{"formula": "LiMnO2", "sg": "Pmmn", "case": "element: Li", "xc": "r2SCAN+U", "theoretical Eg (Li fully extracted) [eV]": 1.18}
{"formula": "Li2Co2(PO4)(P2O7)", "sg": "P1", "case": "element: Li", "xc": "r2SCAN+U", "theoretical Eg (Li fully extracted) [eV]": 0.50}
{"formula": "NASICON-type lithium iron(III) phosphate", "case": "element: Li", "xc": "r2SCAN+U", "theoretical Eg (Li fully extracted) [eV]": 0.00}
{"formula": "LiFeTiO4", "sg": "No. 74", "case": "element: Li", "xc": "r2SCAN+U", "theoretical Eg (Li fully extracted) [eV]": 0.00}
{"formula": "LiFe(SO4)F2", "sg": "P-1", "case": "element: Li", "xc": "r2SCAN+U", "theoretical Eg (Li fully extracted) [eV]": 1.14}
{"formula": "LiNi5O5F", "sg": "No. 123", "xc": "r2SCAN+U", "theoretical Eg (Li fully extracted) [eV]": 0.00}
{"formula": "LiCaRhCl6", "sg": "No. 163", "case": "element: Li", "xc": "r2SCAN", "theoretical Eg (Li fully extracted) [eV]": 0.00}
{"formula": "LiMn2O2(AsO4)", "sg": "P-1", "case": "element: Li", "xc": "r2SCAN+U", "theoretical Eg (Li fully extracted) [eV]": 1.59}
{"formula": "Li2Co2(SO4)3", "sg": "I-4", "case": "element: Li", "xc": "r2SCAN+U", "theoretical Eg (Li fully extracted) [eV]": 1.30}
{"formula": "LiNiFeV2O8", "sg": "No. 8", "case": "element: Li", "xc": "r2SCAN+U", "theoretical Eg (Li fully extracted) [eV]": 0.61}